Simulation summary

optB88-vdW on rev-vdW-DF2 geometries predicts that an ordered monolayer of the phosphonic acid C10H6F17O3P (R-PO(OH)2 → RPO3* + H2, R = 1H,1H,2H,2H-perfluorodecyl) on clean Cu(100) (grafting density 3.16 molecules/nm², 1 per simulation cell) (remark: not checked against measurements) has a reaction energy per molecule (from the uncoated surface and the gas, negative if favourable) of -2.54 eV.

r2SCAN+rVV10 gives barium-doped ZrO2 in the polar Pca2_1 phase, Ba on 6.25% of cation sites with compensating V_O on 3.12% of O sites ((001) layer biaxially strained by +2%, one Zr30Ba2O62 quasirandom cell, no configurational averaging) a volume per cation site of 35.56 Å³, a mean polar displacement of the anions from their fluorite sites of 0.261 Å and a mean in-plane stress (positive if tensile) of 6.7 GPa.

LAK on r2SCAN geometries gives an In atom (bonded to 4 O at 2.03 to 2.12 Å) in amorphous indium gallium zinc oxide with an atomic ratio of In:Ga:Zn = 5:1:3 (no defects, quench #2) (remark: such values missed their lab check, which had only other elements; a learned potential made the glass) a quadrupole coupling C_Q of ¹¹⁵In of -268 MHz.

harmonic transition-state theory on r2SCAN+rVV10//rev-vdW-DF2 predicts that TiI* → Ti* + I* on Al-terminated Al3Ti(110) (remark: the same calculation in rev-vdW-DF2 missed its lab check on barriers) has a log10 of the forward rate constant in s⁻¹ (200 °C) of 2.0, a log10 of the forward rate constant in s⁻¹ (300 °C) of 3.8, a log10 of the forward rate constant in s⁻¹ (400 °C) of 5.1 and a log10 of the backward rate constant in s⁻¹ (300 °C, per site at unit coverages) of 11.1.

ωB97M-V//ωB97X-D3(BJ) predicts that gaseous RuF2(CO)2 (name: dicarbonyldifluororuthenium) (remark: a ground state's spin is unsure) has a Ru 4d share of the orbital emptied by vertical ionization of 50 %, a F 2p share of the orbital emptied by vertical ionization of 31 %, a O 2p share of the orbital emptied by vertical ionization of 10 %, a C 2p share of the orbital emptied by vertical ionization of 6 % and a root-mean-square radius of the orbital emptied by vertical ionization of 1.7 Å.

r2SCAN on r2SCAN+rVV10 geometries gives a surface Ru atom (bonded to O and 9 Ru, and to C and Ru of the adsorbate; 1.1 Å below the adsorbate-free surface's top heavy atom; one of 2 alike) beside reacted RuCpEt(CO)2 (split into C7H5O2Ru (on Ru) and C2H5 (on Ru)) on Ru(0001), with a quarter layer of O in hcp hollows (2×2) (coverage 0.99 per nm²) (remark: other products may be lower) a Bader charge of Ru (ground state) of 0.27 e and a Bader charge of Ru (with the core hole, counting its charge) of -0.06 e.

HSE06 + Boltzmann transport with a constant mean free path gives Ta5Ge3B (P63/mcm) (after r2SCAN structural relaxation) (remark: not checked against measurements) a transverse orbital magnetoresistance Δρ/ρ (averaged over three axes, with field times mean free path at 100 T nm) of 4.2 %, a transverse orbital magnetoresistance Δρ/ρ (averaged over three axes, with field times mean free path at 1000 T nm) of 96 %, a longitudinal orbital magnetoresistance Δρ/ρ (averaged over three axes, with field times mean free path at 100 T nm) of 2.1 % and a longitudinal orbital magnetoresistance Δρ/ρ (averaged over three axes, with field times mean free path at 1000 T nm) of 29 %.

detailed balance with unit sticking on r2SCAN+rVV10//rev-vdW-DF2 predicts that CH2CCHCCH adsorbed on Al/Ni-terminated NiAl(110) (remark: the same calculation in rev-vdW-DF2 missed its lab check on binding energies) has a log10 of the desorption rate constant in s⁻¹ (200 °C) of -16.5, a log10 of the desorption rate constant in s⁻¹ (300 °C) of -10.1 and a log10 of the desorption rate constant in s⁻¹ (400 °C) of -5.7.

DFT (PBEsol) predicts that Y-substituted Ga0.75Sc0.25N in the layered hexagonal phase, kept flat, with Y at 4.17% cation-site occupancy (relaxed lattice parameters and positions (zero stress), one Ga34Sc12Y2N48 SQS, no configurational averaging) (remark: not checked against measurements) has an energy relative to the wurtzite phase of 221.6 meV per formula unit.

transition-state theory on rev-vdW-DF2//r2SCAN+rVV10 gives tetrakis(dimethylamido)hafnium adsorbed on a full inhibitor layer of (dimethylamino)trimethylsilane (bound by SiMe3(NMe2) → SiC4H12N* + CH3*; 0.9 per nm²) on clean a-Al2O3 surface (1.11 nm² supercell, gas pressure 10 Pa) (remark: not checked against measurements; one patch of a glass that a learned potential made; with estimated vibrations) a log10 of the equilibrium fractional coverage by the intact molecule, ignoring reactions (250 °C) of -6.8.

HSE06 hybrid DFT gives wurtzite GaN with Ca on 12.5% of the cation sites and compensating vacancies on 4.17% of the N sites (stress-free, one quasi-random Ga42Ca6N46 cell, single domain) (remark: not checked against measurements) a piezoelectric constant e33 of 1.41 C/m², a piezoelectric constant e31 of -0.65 C/m², a piezoelectric constant e15 of -0.35 C/m² and a piezoelectric constant e31,f of a clamped film of -1.14 C/m².

transition-state theory on optB88-vdW//r2SCAN+rVV10 predicts that the reaction OH* + aniline → NHPh* + H2O on non-crystalline RuO2 skin on Ru(0001) carrying 3.8 OH groups per nm² (native oxide of ruthenium, modelled) (1.57 nm² supercell, gas pressure 10 Pa) (remark: not checked against measurements; its electronic state is in doubt; one patch of a glass that a learned potential made) has a Arrhenius activation energy of desorption of the gaseous product (250 °C) of 0.72 eV and a log10 of the rate constant of desorption of the gaseous product in s⁻¹ (250 °C) of 10.1.

r2SCAN+rVV10 predicts that the band of the Si-N stretch of NH2 bonded to Si (mixed with the motion of the slab's own bonds; one mode per cell) at the reacting site after the step N-H* + MoO2Cl2 → N-MoO2Cl* + HCl on Si(100)-(2×1), with one NH2 and one H on each dimer, and every NH2 on the same side of the row (1.2 nm² cell) (remark: the product may have lower forms) has a mean length of the stretching bonds of 1.758 Å, a Cartesian force constant between the bond's two atoms (along the bond) of 18.2 eV/Å² and a share of the named motion in the band of 65 %.

r2SCAN+rVV10 gives the reaction O-H* + Ti(NMe2)4 → O-Ti(NMe2)3* + HNMe2 (Ti(NMe2)4 = tetrakis(dimethylamido)titanium) at a full inhibitor layer of bis(dimethylamino)dimethylsilane (bound by SiMe2(NMe2)2 + H* → SiC4H12N* + C2H7N; 2.1 per nm²) on OH-terminated amorphous SiO2 (4.1 OH nm⁻²) (in-plane cell area 1.45 nm²) (remark: not checked against measurements; one patch of a glass that a learned potential made; the slab has a lower form) a reaction energy (from the separated reactants to the adsorbed products) of -0.68 eV and a reaction energy (from the separated reactants to the separated products) of -0.61 eV.

LAK on r2SCAN geometries gives an In atom (bonded to 6 O; to 5 O without the defect; 1.72 Å from the defect) at an O vacancy (charge +2; the missing O was bonded to 3 In and 1 Ga; nearest metals In at 1.7 Å, Ga at 2.5 Å, In at 2.5 Å, In at 2.6 Å and Zn at 3.0 Å) in amorphous InGaZnO4 with a low mass density of 5.53 g cm⁻³ (remark: such values missed their lab check, which had only other elements; a learned potential made the glass; includes a lasting rearrangement of the glass) a quadrupole coupling C_Q of ¹¹⁵In of -225 MHz.

ωB97M-V/SMD//B3LYP-D4 with no outer waters predicts that aqueous [V(NH3)(H2O)5]³⁺ (octahedral, triplet) has an intrinsic atomic orbital charge on V of 1.57 e, an intrinsic atomic orbital charge on the ammonia ligand of 0.28 e, a mean intrinsic atomic orbital charge per water ligand of 0.23 e, an intrinsic atomic orbital charge on the most positive H of 0.459 e and a spin population on V of 2.00.

ωB97X-D3(BJ) gives gaseous MoCl3(OEt)⁺ (doublet, cation of: trichloro(ethoxo)molybdenum) a zero-point energy of 2.044 eV.

ωB97X-D3(BJ) predicts that gaseous BCl2(NH2)⁻ (doublet, anion of: aminodichloroborane) (remark: the ion is at best metastable) has a Hirshfeld charge on the B atom of -0.16 e, a Hirshfeld charge on each Cl atom of -0.31 e, a Hirshfeld charge on the amido ligand of -0.22 e, a Hirshfeld spin population on the B atom of 0.65, a Hirshfeld spin population on each Cl atom of 0.11 and a Hirshfeld spin population on the amido ligand of 0.13.

ωB97X-D3(BJ) predicts that the transition state of the gas-phase reaction CH3CH2OH + Si(OCH3)(OSiH3)3 → Si(OH)(OSiH3)3 + CH3CH2OCH3 (singlet path; second reactant: a molecular model of a methoxy group; surface modeled: silica) has a C-O distance (forming bond) of 2.09 Å and a C-O Mayer bond order (forming bond) of 0.37.

PBEsol ΔSCF on HSE06 geometries gives an O atom (bonded to 2 Al at 1.69 to 1.70 Å with an angle of 129°; 1.2 Å into the amorphous Al2O3 from the interface) in a stack of amorphous Al2O3 on amorphous SiO2 (remark: atoms' shifts narrowly missed their lab check; one small model of the interface) a core-level O 1s binding-energy shift (relative to the mean line inside the amorphous Al2O3) of -1.05 eV, an initial-state part of the O 1s shift (relative to the mean line inside the amorphous Al2O3) of -1.04 eV and a final-state (screening) part of the O 1s shift (relative to the mean line inside the amorphous Al2O3) of -0.01 eV.

HSE06 ΔSCF gives a Si atom (bonded to 4 O at 1.57 to 1.77 Å; 2.1 Å from the defect's centre; 5.9 Å into the amorphous SiO2 from the interface) at an O vacancy (charge +2; 4.4 Å into the amorphous SiO2 from the interface) in a stack of atomistic model 2 of the all-amorphous SiO2-on-InGaZnO4 stack (remark: atoms' shifts narrowly missed their lab check; one small model of the interface; not converged with the cell's size; the frozen core made Si's shifts 12% too large in test molecules) a core-level Si 2p binding-energy shift (relative to the same atom without the defect) of 2.46 eV.

PBE0-D3(BJ)//ωB97X-D3(BJ) predicts that the gas-phase dissociative ionization e⁻ + HfCpH → HfCp⁺ + H + 2 e⁻ (remark: not checked against measurements; a ground state's spin is unsure; a structure keeps a stray imaginary mode) has a thermochemical threshold energy at 0 K of 8.91 eV.

HSE06 on r2SCAN+rVV10 geometries gives polar o-phase HfO2 with Ce replacing 12.5% of the cations plane by plane, in adjacent cation planes normal to its b axis (Hf28Ce4O64 cell at zero stress, coherent polarization reversal along the Pbcm pathway, O ions moving across the cation planes) (remark: not checked against measurements) a switching barrier of 193.6 meV per formula unit.

r2SCAN+rVV10 gives hydroxylated anatase TiO2(001) (4.7 terminal OH per nm²) with adsorbed SO2 (not dissociated, surface concentration 0.78E14 cm-2) (remark: not checked against measurements; the real surface's reconstruction is left out) an adsorption energy (negative if bound) of -0.53 eV.

r2SCAN+rVV10//rev-vdW-DF2 gives the decomposition of surface-bound SiBr2N(CH3)2 to surface-bound N(CH3)2 and SiBr2 on silicon-terminated NbSi2(10-12) (remark: the same calculation in rev-vdW-DF2 missed its lab check) an activation barrier from the adsorbed reactant of 0.60 eV.

r2SCAN+rVV10 gives the reaction BCl3 → BCl2* + Cl* on OH-terminated amorphous HfO2 (6.7 OH nm⁻²) (in-plane cell area 1.19 nm²) (remark: this method missed its lab check on barriers; one patch of a glass that a learned potential made; other bonds change too) a transition-state energy (relative to the separated reactants) of -2.13 eV.

harmonic transition-state theory on r2SCAN+rVV10//rev-vdW-DF2 gives Mo(NH2)(OH)* decomposition to MoO(NH2)* + H* over Mo/N-terminated β-Mo2N(001) (remark: the same calculation in rev-vdW-DF2 missed its lab check on barriers; the program warned about an electronic state) a log10 of the forward rate constant in s⁻¹ (200 °C) of 6.0, a log10 of the forward rate constant in s⁻¹ (300 °C) of 7.3 and a log10 of the forward rate constant in s⁻¹ (400 °C) of 8.2.

transition-state theory on rev-vdW-DF2//r2SCAN+rVV10 predicts that the reaction SiCl2* → SiCl* + Cl* (decomposition of an adsorbed fragment; the group's Cl moves to a surface Ge atom that is bonded to its site) bridging neighbouring atoms of two dimers in one row (Ge and Ge) on Ge(001)-(2×1), bare except at the reaction site (in-plane supercell area 2.56 nm²) (remark: r2SCAN+rVV10 missed its lab check on barriers) has a log10 of the rate constant of crossing the barrier in s⁻¹ (300 °C) of 7.6, a log10 of the rate constant of crossing the barrier in s⁻¹ (400 °C) of 8.3 and a log10 of the rate constant of crossing the barrier in s⁻¹ (500 °C) of 8.9.

PBEsol on r2SCAN+rVV10 geometries gives La/Al co-substituted Sr4Ti3O10 (Ruddlesden-Popper phase, 2 La replacing Sr and 2 Al replacing Ti in 2 f.u.) (lowest arrangement found, stress-free, space group C2, the ideal Ruddlesden-Popper cell's axes a ≤ b) (remark: not checked against measurements) a mean Born effective charge of Al along a of 3.77 e, a mean Born effective charge of Al along b of 3.77 e, a mean Born effective charge of Al along c of 3.44 e, a mean Born effective charge of Ti along a of 6.24 e, a mean Born effective charge of Ti along b of 6.24 e and a mean Born effective charge of Ti along c of 5.42 e.

PBE0-D3(BJ) predicts that the gas-phase reaction Pt(MeCp)(CH3)3 → Pt(CH3)2 + cyclo[C(CH3)CH(CH3)CHCHCH] (remark: not checked against measurements) has a reaction enthalpy at 298 K of 142.5 kJ/mol and a reaction entropy at 298 K and 1 bar of 184 J/(mol K).

r2SCAN+rVV10 predicts that single Cs atom on free-standing ML 1H-WS2 with one empty S column (remark: not checked against measurements) has a barrier to pass through the sheet from where it lands of 10.52 eV.

optB88-vdW//rev-vdW-DF2 gives splitting of W(CH3)Br* into co-products WBr* and CH3* on the (110) face of tungsten (remark: the same calculation in rev-vdW-DF2 missed its lab check) an activation barrier from the adsorbed reactant of 0.89 eV.